Calculated properties

hexagonal Y5Ge3 (P63/mcm), at 6 gigapascals by WC => density of states within about 0.4 eV of the Fermi level 0.631 states/eV per atom
triclinic C10H4N2S2 (P-1), under biaxial strain of +0.5% in the (010) plane by LDA => hole mass (harmonic mean over directions) 2.118 m_e